| Crystal | Space group | Case | Method | Remark | Result | experiment |
|---|---|---|---|---|---|---|
| TaVN2 | P4/mmm | - | optB88-vdW | doubtful | average electron speed at the Fermi level 4.569 10⁵ m/s | - |
| alpha-calcium dihydride | - | -1.6% isotropic strain within the (010) plane | DFT-PBE | - | softest optical mode frequency at q = 0 (negative if unstable) 121.0 cm^-1; relative permittivity ε_r (electronic contribution, averaged over directions) 4.496; mean long-wavelength refractive index 2.120 | - |
| Ta₂S₅ | Pmmn, no. 59 | - | MACE-MPA-0 (machine-learned potential) | doubtful: it relaxed to a cell whose proportions differ from the given one's by over 8% | formation energy -0.7 eV atom⁻¹ | - |
| cadmium metaarsenate | P3̄1m, no. 162 | +1% isotropic strain within the (0001) plane | DFT-PBEsol | - | (0001) out-of-plane strain -0.882 % | - |
| MnGeS₂ | C2/m, no. 12 | - | DFT-HSE06 | - | maximum local spin moment 4.456 μB | - |
| WPt₃ | I4/mmm, no. 139 | - | DFT-PBE | - | softest optical mode frequency at q = 0 (negative if unstable) 98.68 cm^-1 | - |
| HfTi4C2N3 | R3m | -0.5% biaxial strain in the (0001) plane | vdW-DF2 | - | density of states within about 0.2 eV of the Fermi energy 0.300 states/eV per atom | - |
| ZrSnSe4 | P2/m | on the lattice of TiSnSe4 | DFT (LDA) | - | density of states within about 0.2 eV of the Fermi energy 0.261 states/eV per atom | - |
| Ti2VMoSi4 | Pmm2 | - | DFT-PBE | - | calculated band gap 0.0 eV | - |
| Mn₂FeTe₃ | R3̄c, no. 167 | - | PET-OMat-S (machine-learned potential) | - | formation energy 0.0 eV atom⁻¹ | - |
| SnPtS₄ | - | two-dimensional crystal, under an in-plane biaxial strain of +1% | DFT-PBEsol | - | ionization potential 6.3 eV | - |
| CrTaNbC3 | Amm2 | spins ferromagnetic | RPBE | doubtful | density of states within about 0.4 eV of the Fermi energy 0.407 states/eV per atom; near-E_F spin polarization 20.99 % | - |
| CsHClF | Ima2, no. 46 | -1.5% isotropic strain within the (010) plane | GW (G0W0 from PBEsol) | - | calculated band gap 8.2 eV | - |
| Ti₄PdPt₃Sn₄ | P4̄3m, no. 215 | - | DFT-PBEsol | doubtful | low-frequency dielectric constant 26 | - |
| SbNbTe4 | P-6m2 | - | PBE+D3(BJ) | - | volume per atom 28 A^3/atom | - |
| cubic barium metatitanate | Pm3̄m, no. 221 | -3% biaxial strain parallel to (111), zero out-of-plane strain | GLLB-SC | - | calculated band gap 3.7 eV | unstrained BaTiO3 (Pm-3m): band gap 3.41 eV (thermal gap from high-temperature equilibrium conductivity (above 600 C), conductivity minimum vs PO2) |